Calculated properties

clean Ru(0001), full inhibitor layer of 1,3-diisopropylimidazol-2-ylidene (bound by IiPr → C9H15N2* + ½ H2), 1.57 nm² periodic slab, molecular surface concentration 1.9 nm⁻² by r2SCAN+rVV10 -> mean surface-adsorbate N-Ru bond length 2.21 Å, mean surface-adsorbate C-Ru bond length 2.23 Å, average Bader charge on each molecule's largest adsorbed fragment -0.70 e, inhibitor-induced change in the dipole moment of the cell, relative to the uninhibited surface, positive if its positive end points away from the surface 2.19 e Å